DFT results

Task: estimate the HISS result for interstitial H close to the interface of HfO₂ on the In-terminated (001) surface of InAs (7.1 Å into the InAs from interface 2, the lower cation-terminated (001) face of InAs against HfO2, bonded to 1 As at charge +1, bonded to 1 In at charge -1) (remark: one site in one model; one charge is only metastable; its depth differs with its charge; the same calculation in HSE06 missed its lab check).
Answer: (+1/0) charge transition level above the VBM of InAs 1.60 eV and (+1/-1) charge transition level above the VBM of InAs 1.07 eV

Task: estimate the TASK result for V_As near the Al₂O₃/InAs(001) interface (In-terminated InAs) (2.0 Å from interface 1 toward the InAs bulk, top cation-terminated (001) InAs/Al₂O₃ boundary, bonds to 4 In) (remark: one site in one model; a nearby site is lower; a lower state of another sort isn't counted; includes a wider rearrangement of the stack; the defect moves or rebonds away from this site; not converged with the cell's size; the same calculation in HSE06 missed its lab check).
Answer: (+3/+1) charge transition level above the VBM of InAs 0.09 eV